{"compound": "hydroxylated monoclinic HfO2(-111), with 2.3 terminal OH and 2.3 bridging OH per nm², after replacing 1.5 OH per nm² by Cl", "system": "reaction OH(surface) + 1/2 Cl2(g) → Cl(surface) + 1/2 O2(g) + 1/2 H2(g), 1.31 nm² cell", "method": "rev-vdW-DF2//r2SCAN+rVV10", "remark": "not checked against measurements", "coverage-averaged reaction energy, 0 → this coverage [eV]": 1.10}
{"compound": "initially clean Al(111) after adsorption of 4.8 Br atoms per nm²", "system": "reaction Br(g) → Br(surface), 0.83 nm² cell", "method": "RPBE//r2SCAN+rVV10", "remark": "r2SCAN+rVV10 missed its lab check; a rebuilt layer, which a real surface needn't reach", "coverage-averaged reaction energy, 0 → this coverage [eV]": -2.56}
{"compound": "AlN(10-10), with one F on each top Al and one H on each top N, after replacing 2.2 N per nm² by 3 F each", "system": "reaction N(surface) + 3 HF(g) → 3 F(surface) + NH3(g), 0.93 nm² cell", "method": "RPBE//r2SCAN+rVV10", "remark": "not checked against measurements; a rebuilt layer, which a real surface needn't reach", "coverage-averaged reaction energy, 0 → this coverage [eV]": -1.70, "average ΔE of reaction over the coverage range from 1.1 per nm² to the present coverage [eV]": -1.43}
{"compound": "β-Si3N4 (10-10) facet modified from the bare state by swapping out 2 N for 3 O at a coverage of 6.0 swaps per nm²", "system": "reaction 2 N(surface) + 3 H2O(g) → 3 O(surface) + 2 NH3(g), 1.32 nm² cell", "method": "r2SCAN+rVV10", "remark": "not checked against measurements; the slab may be too thin", "coverage-averaged reaction energy, 0 → this coverage [eV]": -5.52, "average ΔE of reaction over the coverage range from 4.5 per nm² to the present coverage [eV]": -2.15}
{"compound": "Si(110) with top-site H termination (one H per top Si atom) and 7.2 Br per nm² substituted for H", "system": "reaction H(surface) + HBr(g) → Br(surface) + H2(g), 1.25 nm² cell", "method": "HSE06//r2SCAN+rVV10", "remark": "r2SCAN+rVV10 missed its lab check on metals; a rebuilt layer, which a real surface needn't reach", "coverage-averaged reaction energy, 0 → this coverage [eV]": -0.48, "average ΔE of reaction over the coverage range from 4.8 per nm² to the present coverage [eV]": -0.28}
{"compound": "initially clean Cu(110) after adsorption of 11.2 F atoms per nm²", "system": "reaction 1/2 F2(g) → F(surface), 0.72 nm² cell", "method": "RPBE//r2SCAN+rVV10", "remark": "r2SCAN+rVV10 missed its lab check; a rebuilt layer, which a real surface needn't reach", "coverage-averaged reaction energy, 0 → this coverage [eV]": -2.48, "average ΔE of reaction over the coverage range from 8.4 per nm² to the present coverage [eV]": -2.11}
{"compound": "originally pristine α-quartz SiO2(0001) siloxane surface that has adsorbed 4.9 HBr per square nanometer", "system": "reaction HBr(g) → HBr(surface, split or whole), 1.44 nm² cell", "method": "HSE06//r2SCAN+rVV10", "remark": "not checked against measurements; a rebuilt layer, which a real surface needn't reach", "coverage-averaged reaction energy, 0 → this coverage [eV]": -0.45, "average ΔE of reaction over the coverage range from 3.5 per nm² to the present coverage [eV]": -0.43}
{"compound": "surface-hydroxylated m-ZrO2(-111) having 4.5 bridging hydroxyls (OH) per nm² and then taking up 1.5 HCl/nm²", "system": "reaction HCl(g) → HCl(surface, split or whole), 1.33 nm² cell", "method": "HSE06//r2SCAN+rVV10", "remark": "not checked against measurements; a rebuilt layer, which a real surface needn't reach", "coverage-averaged reaction energy, 0 → this coverage [eV]": -1.63, "average ΔE of reaction over the coverage range from 0.8 per nm² to the present coverage [eV]": -1.62}
{"compound": "initially bare anatase TiO2(101), after replacing 5.2 O per nm² by 2 F each", "system": "reaction O(surface) + F2(g) → 2 F(surface) + 1/2 O2(g), 1.16 nm² cell", "method": "HSE06//r2SCAN+rVV10", "remark": "not checked against measurements", "coverage-averaged reaction energy, 0 → this coverage [eV]": -4.50}
{"compound": "originally adsorbate-free Ge(100) with buckled dimer rows in p(2×2) order, with 7.8 Br nm⁻² added by adsorption", "system": "reaction HBr(g) → Br(surface) + 1/2 H2(g), 1.28 nm² cell", "method": "r2SCAN+rVV10", "remark": "this method missed its lab check on metals; a rebuilt layer, which a real surface needn't reach", "coverage-averaged reaction energy, 0 → this coverage [eV]": -1.17}
{"compound": "initially bare Pd(111), after adsorbing 22.9 H per nm²", "system": "reaction 1/2 H2(g) → H(surface), 0.79 nm² cell", "method": "r2SCAN+rVV10", "remark": "this method missed its lab check; its electronic state is in doubt; r2SCAN+rVV10's magnetism here may be an artefact", "coverage-averaged reaction energy, 0 → this coverage [eV]": -0.42, "average ΔE of reaction over the coverage range from 15.3 per nm² to the present coverage [eV]": -0.12}
{"compound": "initially clean Mo(100) after adsorption of 7.6 S atoms per nm²", "system": "reaction S(g) → S(surface), 0.79 nm² cell", "method": "rev-vdW-DF2//r2SCAN+rVV10", "remark": "r2SCAN+rVV10 missed its lab check; r2SCAN+rVV10's magnetism here may be an artefact", "coverage-averaged reaction energy, 0 → this coverage [eV]": -6.20}
{"compound": "initially clean Ru(0001) after adsorption of 7.9 N atoms per nm²", "system": "reaction N(g) → N(surface), 0.76 nm² cell", "method": "rev-vdW-DF2//r2SCAN+rVV10", "remark": "r2SCAN+rVV10 missed its lab check", "coverage-averaged reaction energy, 0 → this coverage [eV]": -5.84}